Calculated properties

diamond (C), Ge_C-Vac_C associate, charge +1, spin 1/2, about C2h symmetry, nucleus: C with 4 C at 1.53 to 1.54 Å, 4.46 Å from the atom with the most spin, mean of 4 alike by HSE → isotropic ¹³C hyperfine coupling constant 3.26 MHz, b(¹³C) (where A∥ = a + 2b) 0.73 MHz, spin density integrated over the atom's Voronoi cell 0.005 electrons, local s-channel spin population (PAW-sphere projection) 0.001 electrons, local p-channel spin population (PAW-sphere projection) 0.003 electrons
4H-SiC (P63mc, hexagonal), Sc_Si-F_i associate, 4H polytype, charge -1, spin 1/2, on the quasi-cubic site of Si, about C1 symmetry, nucleus: C with 4 Si at 1.87 to 1.90 Å, 2.69 Å from the atom with the most spin by DD-PBE0 on HSE06 geometries (remark: this charge is never the stable one) → isotropic ¹³C hyperfine coupling constant 29.8 MHz, b(¹³C) (where A∥ = a + 2b) 9.26 MHz, spin density integrated over the atom's Voronoi cell 0.086 electrons